Ni2FeMn [Pmmm] by PET-OMat-S (machine-learned potential) (remark: doubtful: it relaxed to a cell whose proportions differ from the given one's by over 8%) => energy of formation -0.03 eV per atom
Sr2H3I [P-3m1] by r²SCAN => calculated smallest direct gap 3.300 eV
PtVHfTe6 [P3m1], biaxially strained by +1.5% in the (0001) plane by PBE+D3(BJ) => calculated band gap 0.00 eV
Cu2YBaO5 [P4/mmm], (001)-plane biaxial strain: -2.25%, cell clamped out of plane by GGA-PBE (remark: doubtful) => energy relative to the unstrained cell 17.20 meV/atom
Pt8Ni5Fe3 [Amm2] by rev-vdW-DF2 => density of states within about 0.4 eV of the Fermi level 1.209 states/eV per atom, spin polarisation near the Fermi level -32.66 %, largest spin moment on one atom 2.917 μB
ordered Ba0.5Sr0.5Hf0.5Zr0.5O3 [P4/nmm] by optB88-vdW (remark: doubtful: it includes the strain energy of another functional's geometry) => energy relative to the F-43m order 0.450 meV/atom
B2AlSb3 [P3m1] by SCAN (remark: doubtful: it includes the strain energy of another functional's geometry) => energy of formation 0.36 eV per atom
ordered W0.5Mo0.5S2, sheet, uniaxially strained in-plane by +1.5%, normal to a shortest lattice vector, remaining dimensions unchanged by HSE => ionization potential 6.25 eV
Nb2Hf3N5 [R-3m], under 12 GPa by WC => density of states within about 0.2 eV of the Fermi level 0.333 states/eV per atom
B2 AlPt by r²SCAN => density of states within about 0.2 eV of the Fermi level 0.317 states/eV per atom, mean Fermi velocity 9.934 10⁵ m/s, energy relative to the P213 structure 123.3 meV/atom
Mo4Te3S5 [Cm], -1% biaxial strain in the (100) plane by PBE+D3(BJ) => mean electron mass 0.56 electron masses
nickeline (NiAs) [P63/mmc] by r²SCAN => density of states within about 0.2 eV of the Fermi level 0.474 states/eV per atom, mean Fermi velocity 6.586 10⁵ m/s
ordered NaMg0.5Zn0.5As [P-4m2], biaxially strained by -2% in the (001) plane by LDA => lowest optical phonon at the zone centre (negative if imaginary) 107.0 cm⁻¹
Al2NiNb [I-4m2] by revTPSS => volume 14.5 Å³ per atom
lithium metasilicate (Li2SiO3) [Cmc21] by rSCAN => calculated band gap 5.96 eV
SnTi2Pb3O9 [P4/mmm], under 12 GPa by WC => calculated band gap 1.67 eV